| Crystal | Space group | Functional | Result |
|---|---|---|---|
| AsBiN | Cm, monoclinic | r2SCAN+rVV10 | Bader volume averaged over Bi sites 38.0 Å³; Bader volume averaged over As sites 27.9 Å³; Bader volume averaged over N sites 20.2 Å³ |
| AuIn5La6 | Immm, orthorhombic | r²SCAN | Bader volume averaged over La sites 25.9 Å³; Bader volume averaged over Au sites 33.4 Å³; Bader volume averaged over In sites 35.3 Å³ |
| Br2PtSe2 | C2/m, monoclinic | r2SCAN+rVV10 | Bader volume averaged over Pt sites 17.4 Å³; Bader volume averaged over Se sites 21.9 Å³; Bader volume averaged over Br sites 31.1 Å³ |
| HfNb2Zn6 | R-3m, rhombohedral | r²SCAN | Bader volume averaged over Hf sites 14.8 Å³; Bader volume averaged over Nb sites 16.4 Å³; Bader volume averaged over Zn sites 15.5 Å³ |
| Zn2Zr3 | C2/m, monoclinic | r²SCAN | Bader volume averaged over Zr sites 18.6 Å³; Bader volume averaged over Zn sites 20.9 Å³ |
| As2BCsRb2 | C2/c, monoclinic | r2SCAN+rVV10 | Bader volume averaged over Cs sites 39.9 Å³; Bader volume averaged over Rb sites 30.7 Å³; Bader volume averaged over B sites 16.3 Å³; Bader volume averaged over As sites 46.2 Å³ |
| Ni4Ti3Zn2 | P-3m1, trigonal | r²SCAN | Bader volume averaged over Ti sites 10.1 Å³; Bader volume averaged over Ni sites 14.4 Å³; Bader volume averaged over Zn sites 13.2 Å³ |
| UPtGa5 | P4/mmm | r²SCAN | Bader volume averaged over U sites 20.5 Å³; Bader volume averaged over Pt sites 22.9 Å³; Bader volume averaged over Ga sites 17.1 Å³ |
| SrCu(TeO3)2 | C2/c | r2SCAN+U | Bader volume averaged over Sr sites 17.8 Å³; Bader volume averaged over Cu sites 10.7 Å³; Bader volume averaged over Te sites 18.9 Å³; Bader volume averaged over O sites 16.6 Å³ |
| C3PSc6 | P2_1/m, monoclinic | r²SCAN | Bader volume averaged over Sc sites 11.5 Å³; Bader volume averaged over C sites 19.9 Å³; Bader volume averaged over P sites 27.6 Å³ |
| Ga4Te3 | Pnnm | r2SCAN+rVV10 | Bader volume averaged over Ga sites 19.6 Å³; Bader volume averaged over Te sites 35.5 Å³ |
| Fe2MoNi | P4/mmm, tetragonal | r²SCAN | Bader volume averaged over Mo sites 13.6 Å³; Bader volume averaged over Fe sites 11.2 Å³; Bader volume averaged over Ni sites 11.8 Å³ |
| La2CuGa | P4/mmm | r²SCAN | Bader volume averaged over La sites 24.5 Å³; Bader volume averaged over Cu sites 24.8 Å³; Bader volume averaged over Ga sites 28.4 Å³ |
| CGd5Si3 | P6_3/mcm, hexagonal | r²SCAN | Bader volume averaged over Gd sites 18.6 Å³; Bader volume averaged over Si sites 32.0 Å³; Bader volume averaged over C sites 16.9 Å³ |
| BrO4WY | P-1, triclinic | r²SCAN | Bader volume averaged over Y sites 13.0 Å³; Bader volume averaged over W sites 11.1 Å³; Bader volume averaged over O sites 16.2 Å³; Bader volume averaged over Br sites 36.0 Å³ |
| AuAlSe2 | I-42m | r2SCAN+rVV10 | Bader volume averaged over Au sites 27.3 Å³; Bader volume averaged over Al sites 6.8 Å³; Bader volume averaged over Se sites 33.7 Å³ |
| C16H16Cl2N2O3 | P-1, triclinic | r2SCAN+rVV10 | Bader volume averaged over C sites 9.8 Å³; Bader volume averaged over H sites 5.8 Å³; Bader volume averaged over O sites 15.5 Å³; Bader volume averaged over N sites 13.4 Å³; Bader volume averaged over Cl sites 30.4 Å³ |
| AgCu6 | Immm, orthorhombic | r²SCAN | Bader volume averaged over Cu sites 11.7 Å³; Bader volume averaged over Ag sites 15.9 Å³ |
| H4LiTa | P4/mmm, tetragonal | r²SCAN | Bader volume averaged over Li sites 3.2 Å³; Bader volume averaged over Ta sites 13.8 Å³; Bader volume averaged over H sites 7.0 Å³ |
| Cl4Np | I4_1/amd, tetragonal | r2SCAN+U | Bader volume averaged over Np sites 17.8 Å³; Bader volume averaged over Cl sites 28.5 Å³ |
| Tl2Pb2US6 | C2/m | r2SCAN+rVV10 | Bader volume averaged over Tl sites 31.1 Å³; Bader volume averaged over Pb sites 24.7 Å³; Bader volume averaged over U sites 17.5 Å³; Bader volume averaged over S sites 30.0 Å³ |
| CaO6Pb2Ra3 | P-3m1, trigonal | r²SCAN | Bader volume averaged over Ra sites 28.6 Å³; Bader volume averaged over Ca sites 11.2 Å³; Bader volume averaged over Pb sites 27.5 Å³; Bader volume averaged over O sites 15.9 Å³ |
| AlAu2Zn2 | Cmc2_1, orthorhombic | r²SCAN | Bader volume averaged over Au sites 24.4 Å³; Bader volume averaged over Zn sites 12.9 Å³; Bader volume averaged over Al sites 7.3 Å³ |
| Nd2Re3Si5 | P4/mnc, tetragonal | r²SCAN | Bader volume averaged over Nd sites 18.4 Å³; Bader volume averaged over Re sites 19.7 Å³; Bader volume averaged over Si sites 15.4 Å³ |
| La3Ni2Rh2Si4 | Immm, orthorhombic | r²SCAN | Bader volume averaged over La sites 20.8 Å³; Bader volume averaged over Ni sites 14.6 Å³; Bader volume averaged over Rh sites 23.2 Å³; Bader volume averaged over Si sites 17.9 Å³ |
| ClF5K2Te | P2_1/c, monoclinic | r²SCAN | Bader volume averaged over K sites 20.2 Å³; Bader volume averaged over Te sites 16.8 Å³; Bader volume averaged over Cl sites 37.4 Å³; Bader volume averaged over F sites 15.9 Å³ |
| AlAu2Cu | C2/m, monoclinic | r²SCAN | Bader volume averaged over Au sites 21.1 Å³; Bader volume averaged over Cu sites 11.7 Å³; Bader volume averaged over Al sites 6.6 Å³ |
| Fr3OAt | P63/mmc | r2SCAN+rVV10 | Bader volume averaged over Fr sites 43.6 Å³; Bader volume averaged over O sites 17.9 Å³; Bader volume averaged over At sites 64.1 Å³ |
| CuFeSn4 | I4/mcm, tetragonal | r²SCAN | Bader volume averaged over Fe sites 14.0 Å³; Bader volume averaged over Cu sites 15.0 Å³; Bader volume averaged over Sn sites 23.0 Å³ |
| SeTeTi | C2/m, monoclinic | r2SCAN+rVV10 | Bader volume averaged over Ti sites 10.2 Å³; Bader volume averaged over Te sites 35.4 Å³; Bader volume averaged over Se sites 28.9 Å³ |
| FeNiPd6 | P4/mmm | r²SCAN | Bader volume averaged over Fe sites 10.6 Å³; Bader volume averaged over Ni sites 11.3 Å³; Bader volume averaged over Pd sites 15.4 Å³ |
| SmVO3 | Pnma | r2SCAN+U | Bader volume averaged over Sm sites 14.6 Å³; Bader volume averaged over V sites 7.6 Å³; Bader volume averaged over O sites 12.0 Å³ |